Simulation summary

compound  space group  method  remark  result
CaBi₂O₄ (calcium bismuth oxide)  C2/m, #12  rVV10  -  highest zone-center phonon frequency of the computed cell 626.2 cm^-1
PdPtNi2GeSi  P4mm  MACE-MPA-0 (machine-learned potential)  -  highest zone-center phonon frequency of the computed cell 393.7 cm^-1; energy of mixing ΔE_mix (reference states: Pt₂Ni₂GeSi and Pd₂Ni₂GeSi, both in space group P4mm) -11.70 meV per atom
Y₂Co₃Al intermetallic  R3̄m, #166  PET-OMat-S (machine-learned potential)  -  highest zone-center phonon frequency of the computed cell 356.4 cm^-1
table salt  P6₃/mmc, #194  r²SCAN  -  highest zone-center phonon frequency of the computed cell 208.9 cm^-1
Zn₂Sn₂GeO₈  C2, #5  MACE-MPA-0+D3(BJ) (machine-learned potential)  -  highest zone-center phonon frequency of the computed cell 653.4 cm^-1
ordered SrBr₀.₂₅Cl₀.₇₅I  P1, #1  rVV10  -  highest zone-center phonon frequency of the computed cell 187.9 cm^-1; directionally averaged hole effective mass (harmonic mean) 1.007 m0
CuHg3Al8  Pm-3m  PBEsol  -  highest zone-center phonon frequency of the computed cell 327.1 cm^-1
Mg₂PbSe₂S  C2/m, #12  MACE-MPA-0+D3(BJ) (machine-learned potential)  -  highest zone-center phonon frequency of the computed cell 313.6 cm^-1; energy of mixing ΔE_mix (reference states: Mg₂PbS₃ and Mg₂PbSe₃, both in space group P3̄m1) 2.952 meV per atom
TiNbC  Cm  PBEsol  doubtful: the cells may differ in a second way, such as a distortion that only some of them made, so their differences needn't come from the stated change  highest zone-center phonon frequency of the computed cell 672.1 cm^-1
cubic antiperovskite Sr₃GeO  Pm3̄m, #221  r²SCAN  -  highest zone-center phonon frequency of the computed cell 362.8 cm^-1
CaDyIr₂Al intermetallic  C2, #5  MACE-MPA-0 (machine-learned potential)  -  highest zone-center phonon frequency of the computed cell 335.7 cm^-1
Cd3HgTe4  Amm2  Stillinger-Weber (force field)  -  highest zone-center phonon frequency of the computed cell 222.9 cm^-1; energy of mixing ΔE_mix (reference states: CdTe and HgTe, both in space group P42/mnm) -0.339 meV per atom